According to r²SCAN+rVV10, CuNbF6(01-12) surface (R-3) has a surface energy per unit area of 0.27 J m⁻². According to r²SCAN, the (110) surface of Ca7Ge3N2 (Cmmm) has a surface energy per unit area of 0.67 J m⁻². According to r²SCAN, the (010) surface of Zn4MnSe5 (Cm) has a surface energy per unit area of 0.44 J m⁻². According to r²SCAN, ZnAl2GeN4(103) surface (I-42m) has a surface energy per unit area of 2.66 J m⁻². At the r²SCAN level, the (01-12) surface of HfMn3 (P3m1) shows a surface energy per unit area of 2.19 J m⁻². At the r²SCAN level, the (111) surface of V3Co20B6 (Fm-3m) shows a surface energy per unit area of 2.63 J m⁻². According to r²SCAN, Nb2Co3Ga(11-23) surface (P63/mmc) has a surface energy per unit area of 2.58 J m⁻². According to r²SCAN, La2Ni4Zn5(010) surface (Fmmm) (without spin polarization) has a surface energy per unit area of 1.16 J m⁻². According to r²SCAN, Fe5Co4Ge(001) surface (C2/m) has a surface energy per unit area of 2.47 J m⁻². At the r²SCAN level, AlSiCN(100) surface (Pca21) shows a surface energy per unit area of 2.47 J m⁻². At the r²SCAN+rVV10 level, Pt2Bi3Sb(20-1) surface (P21) shows a surface energy per unit area of 0.98 J m⁻². According to r²SCAN, MgZrF6(100) surface (Fm-3m) (remark: may be polar) has a surface energy per unit area of 1.95 J m⁻². At the r²SCAN level, the (110) surface of Be2Ge2As3P (C2) shows a surface energy per unit area of 1.04 J m⁻². At the r²SCAN level, Pr2Sm3Sn4(001) surface (P21/c) shows a surface energy per unit area of 0.98 J m⁻². At the r²SCAN+rVV10 level, Cs2NaYCl6(100) surface (Fm-3m) shows a surface energy per unit area of 0.33 J m⁻². At the r²SCAN level, Ti2Ge(312) surface (I4/mcm) shows a surface energy per unit area of 2.04 J m⁻². At the r²SCAN level, the (20-1) surface of RbKSiO3 (C2/m) shows a surface energy per unit area of 0.38 J m⁻². According to r²SCAN, Sr2ZnGeSi2(10-14) surface (P63/mmc) has a surface energy per unit area of 0.69 J m⁻². According to r²SCAN, ordered Ga0.75Al0.25P(001) surface (I-42m) has a surface energy per unit area of 1.24 J m⁻². At the r²SCAN level, Y2HfO5(100) surface (Cmcm) shows a surface energy per unit area of 0.97 J m⁻². According to r²SCAN, MgCoGa(021) surface (Cmcm) has a surface energy per unit area of 1.36 J m⁻². At the r²SCAN level, TaB(131) surface (Cmcm) shows a surface energy per unit area of 3.62 J m⁻². At the r²SCAN level, V4GaC3(10-11) surface (P63/mmc) shows a surface energy per unit area of 2.29 J m⁻². At the r²SCAN level, LiLa2MoO6(11-3) surface (P21/c) (remark: perhaps lowered by a distortion) shows a surface energy per unit area of 0.90 J m⁻². According to r²SCAN, Cs3Co2F9(100) surface (C2/c) has a surface energy per unit area of 0.15 J m⁻². According to r²SCAN+rVV10, CeZrF7(001) surface (P21) has a surface energy per unit area of 0.35 J m⁻². According to r²SCAN, Pd3Ge(301) surface (I4/mcm) has a surface energy per unit area of 1.46 J m⁻². According to r²SCAN, Mg2ZnSeS2(310) surface (Cmc21) has a surface energy per unit area of 0.53 J m⁻². According to r²SCAN, Mg3TeO6(21-34) surface (R-3) has a surface energy per unit area of 1.51 J m⁻². According to r²SCAN, scheelite SrWO4(114) surface has a surface energy per unit area of 0.66 J m⁻². According to r²SCAN, FeRhS4(100) surface (P21/c) has a surface energy per unit area of 0.56 J m⁻². At the r²SCAN level, Ba2SrO3(105) surface (Immm) shows a surface energy per unit area of 0.53 J m⁻².